Computed values

Within r2SCAN meta-GGA, a (010)-oriented surface of RuLaSi₂ (space group P2₁/m, No. 11) (10.2 Å film) is found to have a surface energy of 1.47 J/m2.